{"formula": "BeLiSb", "sg": "P63mc", "xc": "HSE", "calculated band-gap energy [eV]": 1.3}
{"formula": "Ga2Ba4NaB8O18Br3", "sg": "P42nm", "xc": "DD-r2SCANH with spin-orbit coupling", "calculated band-gap energy [eV]": 6.4}
{"formula": "HgGeTe", "sg": "P3m1", "xc": "HSE06+D3", "calculated band-gap energy [eV]": 0.0}
{"formula": "Cu24AsP7Se16S16", "sg": "Cm", "xc": "r2SCANh", "calculated band-gap energy [eV]": 1.2}
{"formula": "perovskite potassium metatantalate", "expt.": "band gap = 3.62 eV (perovskite, cubic, 286 K, second of two analyses, Faraday effect)", "xc": "DD-r2SCANH with spin-orbit coupling", "calculated band-gap energy [eV]": 4.1}
{"formula": "lanthanum indium oxide (LaInO3)", "sg": "Ibca", "xc": "HSE", "calculated band-gap energy [eV]": 3.1}
{"formula": "Ni3TlS3", "sg": "P63/m", "xc": "HSE06 with spin-orbit coupling", "calculated band-gap energy [eV]": 0.0}
{"formula": "Ga2TeSe2", "sg": "I41md", "case": "start: r²SCAN", "xc": "GW (G0W0 from r2SCAN)", "calculated band-gap energy [eV]": 3.0}
{"formula": "GaPtZr4", "sg": "I422", "xc": "r²SCAN", "calculated band-gap energy [eV]": 0.0}
{"formula": "Sn2Cd2SbAs3", "sg": "C2", "xc": "HSE", "calculated band-gap energy [eV]": 0.2}
{"formula": "chalcopyrite lithium selenoindate", "expt.": "LiInSe2 (Pna21): band gap = 2.85 eV", "xc": "r2SCAN+rVV10", "calculated band-gap energy [eV]": 2.1}
{"formula": "Ag3NO3Se", "sg": "P213", "xc": "HSE", "calculated band-gap energy [eV]": 2.3}
{"formula": "AcAlO3", "sg": "Pm-3m", "xc": "HSE", "calculated band-gap energy [eV]": 5.6}
{"formula": "Mn7Sb10O18Br8", "sg": "P-1", "xc": "r2SCAN+U+rVV10", "calculated band-gap energy [eV]": 2.3}
{"formula": "Pb3Ca9O2", "sg": "P-3m1", "xc": "HSE", "calculated band-gap energy [eV]": 0.6}
{"formula": "SnIn2Te", "sg": "I-42d", "xc": "QSGW", "calculated band-gap energy [eV]": 0.3}
{"formula": "Zr2Dy2O7 pyrochlore", "xc": "HSE", "remark": "4f levels left out", "calculated band-gap energy [eV]": 4.3}
{"formula": "Ti2MnZnO6", "sg": "R3", "xc": "HSE", "calculated band-gap energy [eV]": 3.6}
{"formula": "Ti7ZrCa8O24", "sg": "I4/m", "xc": "HSE", "calculated band-gap energy [eV]": 4.0}
{"formula": "Tb6AuSb5", "sg": "C2/m", "xc": "HSE", "remark": "4f levels left out", "calculated band-gap energy [eV]": 0.0}
{"formula": "Al19Ir6", "sg": "C2/m", "xc": "r²SCAN", "calculated band-gap energy [eV]": 0.0}
{"formula": "Pt2Gd7Te2", "sg": "Imm2", "xc": "HSE", "calculated band-gap energy [eV]": 0.0}
{"formula": "SnMgK2Te4", "sg": "I-42m", "xc": "HSE", "calculated band-gap energy [eV]": 1.6}
{"formula": "hexagonal Na3Sb", "sg": "P63/mmc", "expt.": "band gap = 1.1 eV (hexagonal, Na3As type, n-type)", "xc": "r2SCANh", "calculated band-gap energy [eV]": 1.3}